Calculated properties

GGA-PBEsol predicts that a thin film exposing the (001) face of Pb8Te (slab thickness of about 10 Å) has a lattice parameter a of 10.37 Å, an average distance from each atom to its closest neighbor of 3.303 Å and a thickness d from the bottommost to the topmost atom of 7.494 Å.